Simulation summary

Formula  Case  Method  Remark  Shortest bond length Sn-O [Å]  Longest bond length Sn-O [Å]  Bond length Sn-O (to the adsorbate) [Å]
clean rutile-SnO₂(110) slab  surface Sn atom (bonded to 5 O, and to O of the adsorbate; 1.4 Å below the adsorbate-free surface's top heavy atom) beside the adsorbed product of the step MoO2Cl2 → MoO2Cl* + Cl*, coverage 0.78 per nm²  r2SCAN+rVV10  the product may have lower forms  2.03  2.12  2.15